Simulation summary

crystal, system, method, most positive Hirshfeld charge on one N atom that bears no H [e], lowest Hirshfeld spin population on one CH group, highest Hirshfeld spin population on one CH group, lowest Hirshfeld spin population on one C atom that bears no H, highest Hirshfeld spin population on one C atom that bears no H, Hirshfeld spin population on the NH group
gaseous benzotriazole⁺, "doublet, cation of: benzotriazole", ωB97X-D3(BJ), 0.02, -0.05, 0.34, 0.06, 0.11, 0.17